Calculated properties

Compound	Space group	Functional	Electron effective mass [m0]
rhombohedral MgZnHfSnO6	R3	TASK	0.42
orthorhombic LiCa2Mg2B3N6	Fmmm	DFT-LDA	0.39